Relaxed structures from a DFT study of interstitial Al at the 90° Shockley partial in Si (Fd-3m)

They can include metastable forms and reference structures, such as a clean host or a free molecule. Learned potentials proposed many of the starting structures, and made any amorphous part.

The defect in the dipole's cell (AlSi576, charge -1), relaxed in r2SCAN:
577
Lattice="18.8433 -18.9121 -0.0004 21.0148 18.9121 -0.0003 0 0 15.3992" pbc="T T T"
Si 16.471 -12.984 0.031
Si 23.089 -12.993 0.038
Si 18.683 -12.2 0.028
Si 25.261 -12.157 0.033
Si 11.934 -9.846 0.024
Si 7.474 -6.66 0.045
Si 9.703 -5.79 0.041
Si 30.754 3.389 0.045
Si 30.734 5.801 0.036
Si 32.963 6.669 0.036
Si 26.264 9.035 0.014
Si 28.498 9.853 0.03
Si 15.174 12.164 0.005
Si 21.757 12.204 0.026
Si 17.351 12.991 0.014
Si 23.971 12.996 0.04
Si 21.015 -16.153 0.084
Si 16.576 -15.342 0.063
Si 9.691 -3.374 0.061
Si 31.815 -2.925 0.063
Si 5.069 -2.75 0.096
Si 38.019 -0.392 0.113
Si 35.794 0.417 0.122
Si 35.385 2.766 0.065
Si 8.65 2.9 0.122
Si 4.347 3.567 0.09
Si 17.261 15.34 0.05
Si 23.874 15.355 0.075
Si 19.436 16.155 0.063
Si 4.746 -0.394 0.242
Si 2.494 0.402 0.162
Si 31.448 -0.64 0.404
Si 9.089 0.621 0.525
Si 29.248 -0.634 1.397
Si 11.354 0.631 1.424
Si 15.727 -0.397 1.692
Si 26.429 -3.57 1.827
Si 13.141 -3.473 1.821
Si 19.884 -3.549 1.833
Si 28.652 -2.871 1.804
Si 15.438 -2.742 1.82
Si 22.118 -2.75 1.833
Si 22.408 -0.4 1.782
Si 17.983 0.393 1.759
Si 24.674 0.38 1.756
Si 18.287 2.742 1.82
Si 11.777 2.912 1.781
Si 20.528 3.542 1.841
Si 13.991 3.601 1.801
Si 14.055 5.94 1.839
Si 15.301 -9.832 1.92
Si 21.949 -9.846 1.916
Si 28.523 -9.789 1.866
Si 17.529 -9.055 1.911
Si 24.145 -9.035 1.907
Si 30.733 -6.761 1.864
Si 17.553 -6.693 1.873
Si 24.162 -6.692 1.875
Si 32.928 -5.989 1.937
Si 13.081 -5.853 1.874
Si 19.783 -5.908 1.869
Si 26.371 -5.911 1.852
Si 25.003 2.718 1.866
Si 27.321 3.415 1.892
Si 27.375 5.817 1.922
Si 20.64 5.902 1.873
Si 16.263 6.706 1.863
Si 22.878 6.687 1.892
Si 9.69 6.805 1.859
Si 16.283 9.05 1.896
Si 22.905 9.053 1.918
Si 11.903 9.83 1.865
Si 25.135 9.843 1.932
Si 18.482 9.851 1.909
Si 18.445 12.205 1.942
Si 17.708 -16.142 1.998
Si 19.903 -15.35 2.002
Si 13.116 -12.998 1.963
Si 19.794 -12.995 1.96
Si 15.338 -12.201 1.951
Si 21.991 -12.199 1.956
Si 10.819 -9.022 1.951
Si 10.826 -6.62 1.953
Si 6.319 -5.888 1.975
Si 32.884 -3.663 1.985
Si 6.245 -3.516 2.01
Si 35.02 -2.775 1.98
Si 8.464 -2.649 2.022
Si 32.005 2.678 1.984
Si 5.444 2.768 2.027
Si 34.214 3.544 1.983
Si 7.571 3.663 2.035
Si 7.513 5.995 1.965
Si 29.619 6.632 1.958
Si 29.616 9.034 1.953
Si 25.108 12.215 1.96
Si 20.643 12.999 1.955
Si 20.542 15.355 1.99
Si 22.738 16.15 2.006
Si 1.432 -0.4 2.082
Si 34.809 -0.411 2.059
Si 32.611 0.363 2.14
Si 39.048 0.411 2.058
Si 5.809 0.421 2.196
Si 8.087 -0.311 2.383
Si 12.367 -0.303 3.418
Si 29.484 0.375 3.54
Si 14.658 0.407 3.592
Si 12.02 -2.645 3.738
Si 25.481 -0.554 3.725
Si 19.054 -0.407 3.687
Si 21.299 0.397 3.699
Si 14.998 2.751 3.718
Si 17.221 3.538 3.746
Si 10.776 3.761 3.732
Si 18.629 -9.856 3.842
Si 25.23 -9.819 3.837
Si 20.839 -9.072 3.836
Si 14.182 -9.033 3.842
Si 27.426 -9.034 3.793
Si 14.2 -6.658 3.804
Si 20.852 -6.724 3.801
Si 27.427 -6.71 3.782
Si 29.641 -6 3.779
Si 16.449 -5.9 3.793
Si 23.057 -5.937 3.797
Si 29.647 -3.682 3.762
Si 23.128 -3.602 3.766
Si 16.54 -3.54 3.75
Si 25.332 -2.857 3.758
Si 18.796 -2.758 3.753
Si 21.616 2.744 3.761
Si 28.53 2.682 3.825
Si 23.886 3.529 3.776
Si 17.329 5.896 3.783
Si 23.995 5.894 3.811
Si 10.783 6.066 3.771
Si 13.001 6.746 3.769
Si 19.546 6.694 3.798
Si 26.249 6.672 3.831
Si 13.003 9.067 3.786
Si 19.575 9.054 3.83
Si 15.201 9.839 3.826
Si 21.791 9.845 3.844
Si 21.015 -16.153 3.937
Si 16.568 -15.35 3.918
Si 16.463 -12.992 3.884
Si 23.09 -12.991 3.888
Si 18.675 -12.211 3.88
Si 25.261 -12.153 3.883
Si 11.951 -9.822 3.875
Si 7.477 -6.656 3.894
Si 9.706 -5.786 3.891
Si 9.694 -3.371 3.911
Si 5.069 -2.75 3.947
Si 31.794 -2.843 3.888
Si 35.375 2.762 3.922
Si 30.81 3.463 3.899
Si 4.347 3.568 3.942
Si 30.777 5.861 3.89
Si 32.992 6.704 3.888
Si 26.262 9.052 3.85
Si 28.5 9.858 3.877
Si 15.169 12.173 3.866
Si 21.757 12.206 3.877
Si 17.346 13 3.872
Si 23.972 12.995 3.889
Si 17.253 15.353 3.915
Si 23.874 15.355 3.927
Si 19.431 16.159 3.922
Si 37.993 -0.39 3.993
Si 2.491 0.402 4.022
Si 35.756 0.41 4.02
Si 8.65 2.899 3.972
Si 31.609 -0.492 4.065
Si 4.745 -0.394 4.097
Si 9.091 0.62 4.374
Al 27.315 0.548 4.76
Si 11.357 0.63 5.273
Si 15.731 -0.395 5.542
Si 17.988 0.392 5.611
Si 24.451 0.368 5.628
Si 11.778 2.912 5.631
Si 28.522 -9.791 5.713
Si 30.731 -6.772 5.703
Si 17.542 -6.703 5.726
Si 24.147 -6.71 5.725
Si 19.768 -5.921 5.722
Si 26.352 -5.938 5.709
Si 13.085 -5.849 5.725
Si 19.86 -3.566 5.689
Si 26.396 -3.605 5.689
Si 13.144 -3.47 5.671
Si 28.604 -2.89 5.68
Si 22.081 -2.769 5.687
Si 15.44 -2.741 5.67
Si 22.25 -0.415 5.668
Si 18.287 2.74 5.668
Si 25.002 2.694 5.669
Si 20.527 3.542 5.684
Si 27.295 3.54 5.684
Si 13.993 3.599 5.651
Si 14.057 5.938 5.689
Si 20.641 5.902 5.718
Si 16.264 6.704 5.712
Si 22.877 6.691 5.732
Si 9.69 6.804 5.707
Si 16.283 9.049 5.746
Si 11.904 9.821 5.707
Si 13.107 -13.01 5.818
Si 19.789 -13 5.812
Si 15.329 -12.209 5.806
Si 21.986 -12.206 5.808
Si 21.941 -9.855 5.766
Si 15.294 -9.84 5.772
Si 17.521 -9.063 5.764
Si 10.824 -9.011 5.802
Si 24.136 -9.049 5.76
Si 10.831 -6.612 5.805
Si 32.906 -5.95 5.782
Si 6.321 -5.888 5.825
Si 32.843 -3.611 5.825
Si 34.988 -2.748 5.837
Si 29.304 -0.668 5.771
Si 31.978 2.684 5.848
Si 34.198 3.529 5.842
Si 27.368 5.921 5.769
Si 7.512 5.994 5.814
Si 29.625 6.66 5.805
Si 29.623 9.049 5.803
Si 22.905 9.056 5.765
Si 25.135 9.844 5.778
Si 18.481 9.851 5.758
Si 18.443 12.206 5.793
Si 25.109 12.215 5.809
Si 20.643 12.999 5.806
Si 20.539 15.356 5.844
Si 17.702 -16.146 5.853
Si 19.898 -15.354 5.854
Si 6.247 -3.516 5.86
Si 8.466 -2.649 5.872
Si 1.423 -0.402 5.941
Si 34.66 -0.393 5.944
Si 39.034 0.407 5.928
Si 5.444 2.768 5.877
Si 7.571 3.663 5.884
Si 22.736 16.149 5.858
Si 5.811 0.421 6.046
Si 32.382 0.339 6.092
Si 8.089 -0.311 6.233
Si 12.37 -0.303 7.268
Si 27.776 0.407 7.311
Si 14.661 0.407 7.444
Si 25.555 -0.42 7.526
Si 27.417 -9.059 7.644
Si 27.41 -6.743 7.632
Si 29.631 -6.075 7.63
Si 16.44 -5.908 7.647
Si 23.073 -5.908 7.645
Si 29.619 -3.779 7.596
Si 23.155 -3.557 7.613
Si 16.532 -3.546 7.606
Si 18.786 -2.762 7.611
Si 25.365 -2.766 7.601
Si 12.021 -2.645 7.588
Si 19.018 -0.407 7.565
Si 21.246 0.407 7.595
Si 14.999 2.75 7.568
Si 21.612 2.75 7.606
Si 28.373 2.713 7.619
Si 17.223 3.536 7.595
Si 23.887 3.531 7.596
Si 10.778 3.762 7.581
Si 17.33 5.893 7.631
Si 10.784 6.067 7.62
Si 13.003 6.747 7.617
Si 19.547 6.694 7.646
Si 13.002 9.068 7.634
Si 16.461 -12.994 7.736
Si 23.086 -12.998 7.739
Si 18.674 -12.209 7.732
Si 25.257 -12.164 7.734
Si 18.633 -9.851 7.694
Si 11.932 -9.848 7.724
Si 25.221 -9.833 7.688
Si 20.845 -9.062 7.687
Si 14.168 -9.05 7.693
Si 7.477 -6.655 7.746
Si 14.19 -6.67 7.655
Si 20.864 -6.707 7.651
Si 9.706 -5.786 7.741
Si 31.731 -2.858 7.748
Si 30.724 3.386 7.743
Si 30.727 5.8 7.733
Si 23.986 5.901 7.652
Si 26.229 6.703 7.682
Si 32.956 6.666 7.737
Si 19.576 9.053 7.678
Si 26.252 9.071 7.71
Si 15.197 9.849 7.669
Si 21.792 9.844 7.693
Si 28.497 9.861 7.728
Si 15.16 12.187 7.702
Si 21.758 12.205 7.726
Si 17.34 13.005 7.718
Si 23.973 12.995 7.739
Si 21.013 -16.157 7.787
Si 16.561 -15.353 7.771
Si 9.695 -3.371 7.762
Si 5.071 -2.751 7.797
Si 37.946 -0.396 7.849
Si 35.366 2.757 7.778
Si 8.652 2.9 7.821
Si 4.345 3.563 7.792
Si 17.239 15.358 7.757
Si 23.875 15.354 7.776
Si 19.419 16.158 7.772
Si 4.747 -0.394 7.947
Si 2.492 0.399 7.873
Si 35.685 0.398 7.884
Si 31.199 -0.572 7.975
Si 9.095 0.621 8.223
Si 28.952 -0.569 9.093
Si 11.359 0.632 9.122
Si 15.718 -0.397 9.405
Si 19.875 -3.552 9.54
Si 26.406 -3.59 9.522
Si 13.138 -3.476 9.523
Si 28.612 -2.876 9.474
Si 15.434 -2.744 9.524
Si 22.106 -2.747 9.537
Si 22.339 -0.392 9.502
Si 17.969 0.394 9.483
Si 24.574 0.409 9.477
Si 18.286 2.741 9.52
Si 24.957 2.748 9.541
Si 11.78 2.913 9.481
Si 20.528 3.545 9.535
Si 13.994 3.6 9.501
Si 14.058 5.939 9.538
Si 21.944 -9.851 9.616
Si 15.29 -9.845 9.622
Si 28.521 -9.799 9.565
Si 17.521 -9.062 9.613
Si 24.139 -9.043 9.608
Si 30.735 -6.792 9.559
Si 17.548 -6.7 9.576
Si 24.152 -6.701 9.572
Si 32.905 -5.957 9.629
Si 13.078 -5.857 9.576
Si 19.778 -5.911 9.572
Si 26.356 -5.928 9.551
Si 27.257 3.505 9.553
Si 20.638 5.904 9.569
Si 27.332 5.876 9.599
Si 16.264 6.705 9.558
Si 22.875 6.69 9.58
Si 9.691 6.798 9.558
Si 16.283 9.051 9.588
Si 22.904 9.055 9.614
Si 11.906 9.806 9.563
Si 18.482 9.851 9.605
Si 25.131 9.855 9.637
Si 18.442 12.206 9.637
Si 17.702 -16.147 9.701
Si 19.898 -15.354 9.703
Si 13.091 -13.025 9.664
Si 19.791 -12.999 9.662
Si 15.318 -12.217 9.654
Si 21.987 -12.204 9.658
Si 10.813 -9.028 9.65
Si 10.823 -6.623 9.654
Si 6.32 -5.887 9.675
Si 32.832 -3.618 9.667
Si 6.248 -3.516 9.709
Si 34.976 -2.757 9.686
Si 8.467 -2.649 9.721
Si 31.947 2.642 9.689
Si 5.446 2.766 9.726
Si 34.172 3.512 9.687
Si 7.572 3.661 9.734
Si 7.513 5.991 9.664
Si 29.598 6.625 9.65
Si 29.61 9.03 9.653
Si 25.107 12.222 9.665
Si 20.642 12.997 9.654
Si 20.538 15.354 9.689
Si 22.736 16.146 9.706
Si 1.418 -0.405 9.786
Si 34.575 -0.413 9.811
Si 39.023 0.404 9.765
Si 32.254 0.276 9.909
Si 5.818 0.42 9.893
Si 8.094 -0.311 10.081
Si 12.362 -0.303 11.122
Si 27.983 0.312 11.141
Si 25.701 -0.398 11.344
Si 14.649 0.409 11.301
Si 29.63 -3.73 11.421
Si 25.404 -2.745 11.442
Si 12.017 -2.646 11.439
Si 19.054 -0.404 11.412
Si 21.303 0.404 11.436
Si 14.998 2.752 11.42
Si 17.224 3.539 11.447
Si 10.777 3.759 11.432
Si 18.637 -9.847 11.542
Si 25.227 -9.825 11.537
Si 14.166 -9.053 11.542
Si 20.851 -9.054 11.536
Si 27.422 -9.048 11.492
Si 14.191 -6.672 11.505
Si 20.875 -6.696 11.5
Si 27.419 -6.729 11.476
Si 29.634 -6.039 11.462
Si 16.443 -5.907 11.496
Si 23.088 -5.893 11.494
Si 16.537 -3.544 11.455
Si 23.184 -3.538 11.462
Si 18.796 -2.757 11.462
Si 28.384 2.65 11.456
Si 21.605 2.755 11.465
Si 23.868 3.545 11.475
Si 17.329 5.896 11.481
Si 23.974 5.907 11.51
Si 10.784 6.064 11.471
Si 13.003 6.741 11.47
Si 19.547 6.694 11.498
Si 26.226 6.682 11.529
Si 13.004 9.06 11.489
Si 19.576 9.052 11.528
Si 15.2 9.838 11.515
Si 21.793 9.84 11.544
Si 15.166 12.173 11.544
Si 21.018 -16.154 11.634
Si 16.558 -15.353 11.616
Si 16.46 -12.993 11.583
Si 23.09 -12.994 11.588
Si 18.674 -12.206 11.58
Si 25.261 -12.158 11.583
Si 11.928 -9.854 11.573
Si 7.475 -6.659 11.595
Si 9.703 -5.789 11.591
Si 9.692 -3.374 11.612
Si 31.767 -2.883 11.625
Si 5.071 -2.751 11.645
Si 35.36 2.753 11.618
Si 30.726 3.367 11.589
Si 4.348 3.567 11.64
Si 30.718 5.787 11.584
Si 32.949 6.658 11.585
Si 26.255 9.06 11.557
Si 28.496 9.855 11.578
Si 21.759 12.202 11.574
Si 17.342 13 11.565
Si 23.972 12.994 11.594
Si 17.242 15.353 11.601
Si 23.876 15.353 11.626
Si 19.421 16.157 11.616
Si 37.943 -0.397 11.685
Si 2.503 0.402 11.708
Si 35.676 0.393 11.709
Si 8.651 2.899 11.672
Si 4.753 -0.395 11.79
Si 31.307 -0.601 11.971
Si 9.09 0.621 12.075
Si 29.058 -0.609 12.976
Si 11.352 0.632 12.975
Si 15.726 -0.396 13.248
Si 28.647 -2.891 13.338
Si 22.405 -0.392 13.345
Si 17.984 0.394 13.323
Si 24.675 0.398 13.312
Si 11.778 2.912 13.332
Si 28.521 -9.794 13.414
Si 30.732 -6.774 13.399
Si 17.554 -6.695 13.425
Si 24.162 -6.693 13.422
Si 13.079 -5.856 13.424
Si 19.786 -5.905 13.421
Si 26.367 -5.921 13.399
Si 26.43 -3.582 13.369
Si 13.139 -3.475 13.372
Si 19.889 -3.546 13.388
Si 15.436 -2.743 13.372
Si 22.125 -2.741 13.386
Si 18.286 2.743 13.374
Si 24.978 2.744 13.394
Si 20.527 3.544 13.396
Si 27.28 3.48 13.399
Si 13.992 3.601 13.353
Si 14.056 5.939 13.393
Si 20.638 5.903 13.424
Si 27.344 5.859 13.446
Si 16.264 6.705 13.409
Si 22.875 6.688 13.444
Si 9.69 6.802 13.408
Si 16.283 9.049 13.439
Si 11.903 9.82 13.408
Si 17.708 -16.142 13.543
Si 19.903 -15.349 13.549
Si 13.099 -13.017 13.513
Si 19.795 -12.994 13.508
Si 15.325 -12.21 13.502
Si 21.991 -12.199 13.505
Si 15.295 -9.84 13.471
Si 21.95 -9.845 13.465
Si 17.526 -9.057 13.462
Si 10.814 -9.028 13.5
Si 24.145 -9.037 13.457
Si 10.823 -6.623 13.503
Si 32.922 -5.992 13.479
Si 6.319 -5.89 13.525
Si 32.87 -3.667 13.52
Si 34.998 -2.766 13.538
Si 31.968 2.657 13.543
Si 34.19 3.523 13.535
Si 7.513 5.994 13.514
Si 29.603 6.625 13.503
Si 29.611 9.029 13.503
Si 22.904 9.053 13.47
Si 18.483 9.848 13.455
Si 25.137 9.835 13.491
Si 18.446 12.201 13.484
Si 25.109 12.209 13.515
Si 20.645 12.995 13.501
Si 20.543 15.351 13.533
Si 6.245 -3.517 13.559
Si 8.464 -2.65 13.571
Si 1.437 -0.401 13.618
Si 39.055 0.412 13.585
Si 5.445 2.767 13.576
Si 7.572 3.662 13.584
Si 22.738 16.149 13.552
Si 34.648 -0.414 13.669
Si 5.812 0.42 13.743
Si 32.367 0.312 13.814
Si 8.088 -0.312 13.932
Si 12.363 -0.304 14.969
Si 28.091 0.323 15.024
Si 14.652 0.407 15.144
Si 19.066 -0.405 15.249
Si 25.782 -0.404 15.209
Si 27.424 -9.044 15.342
Si 20.882 -6.692 15.35
Si 27.423 -6.723 15.329
Si 29.642 -6.038 15.32
Si 16.445 -5.904 15.343
Si 23.097 -5.889 15.344
Si 29.654 -3.73 15.293
Si 16.539 -3.542 15.301
Si 23.197 -3.533 15.312
Si 18.798 -2.756 15.306
Si 25.422 -2.742 15.291
Si 12.017 -2.646 15.287
Si 21.323 0.397 15.268
Si 21.62 2.747 15.319
Si 28.422 2.662 15.316
Si 14.997 2.75 15.27
Si 17.22 3.541 15.298
Si 23.893 3.525 15.338
Si 10.776 3.762 15.282
Si 17.328 5.898 15.333
Si 10.783 6.068 15.321
Si 13 6.752 15.32
Si 13 9.075 15.339
Si 18.643 -9.841 15.391
Si 25.228 -9.823 15.386
Si 14.171 -9.047 15.391
Si 20.856 -9.049 15.385
Si 14.193 -6.668 15.353
Si 23.986 5.891 15.367
Si 26.247 6.644 15.396
Si 19.545 6.695 15.351
Si 19.575 9.054 15.38
Si 15.203 9.833 15.37
Si 21.792 9.843 15.396
